Task: estimate the PBEsol result for Ti2GeSi3 (space group P2/c).
Answer: density of states within about 0.4 eV of the Fermi energy 0.361 states/eV per atom

Task: estimate the rev-vdW-DF2 result for zirconium niobium nitride (ZrNbN2) (space group #59).
Answer: density of states within about 0.4 eV of the Fermi energy 0.359 states/eV per atom

Q: What does r²SCAN give for FeCu3Co4Mn4Ni4 (space group #107)?
A: The density of states within about 0.4 eV of the Fermi energy is 0.681 states/eV per atom, the degree of spin polarisation around EF is -41.22 % and the maximum local spin moment is 3.360 μ_B.

Q: What does revTPSS give for Al6N5As (space group Cm)?
A: The density of states within about 0.4 eV of the Fermi energy is 0.017 states/eV per atom.

Task: estimate the PBE result for Fe2CoPt (space group Pmm2) (-0.8% biaxial strain in the (001) plane).
Answer: density of states within about 0.4 eV of the Fermi energy 0.709 states/eV per atom, degree of spin polarisation around EF -52.34 % and maximum local spin moment 2.876 μ_B

Task: estimate the LAK result for Ta3AlC2 MAX phase ((0001) biaxial strain, ε∥ = +3.6%, ε⊥ = 0).
Answer: density of states within about 0.4 eV of the Fermi energy 0.257 states/eV per atom

Q: What does PBE give for FeCo6Pt7 (space group P4/mmm) (-1.5% biaxial strain in the (001) plane)?
A: The density of states within about 0.4 eV of the Fermi energy is 1.089 states/eV per atom, the degree of spin polarisation around EF is -57.12 %, the maximum local spin moment is 2.944 μ_B, the E(ε) − E(0) is 6.485 meV per atom and the average in-plane stress (tensile positive) is -5.384 GPa.

Task: estimate the PBE result for TiS (space group R-3m) (on the lattice of MnS).
Answer: density of states within about 0.4 eV of the Fermi energy 1.089 states/eV per atom

Q: What does PBE give for zirconium titanium nitride (Zr5TiN6) (space group #164)?
A: The density of states within about 0.4 eV of the Fermi energy is 0.345 states/eV per atom.

Q: What does PBE give for copper titanium aluminum selenide (CuTi4AlSe8) (space group #216)?
A: The density of states within about 0.4 eV of the Fermi energy is 0.599 states/eV per atom, the degree of spin polarisation around EF is 37.49 % and the maximum local spin moment is 0.498 μ_B.

Task: estimate the r²SCAN result for platinum silicide (Pt6Si5) (space group #11) (-3% [010] uniaxial strain).
Answer: density of states within about 0.4 eV of the Fermi energy 0.143 states/eV per atom, E(ε) − E(0) 6.717 meV per atom and uniaxial stress (tension positive) -4.681 GPa

Q: What does vdW-DF-C09 give for Nb3GeO8 (space group #123) (remark: doubtful)?
A: The density of states within about 0.4 eV of the Fermi energy is 0.379 states/eV per atom.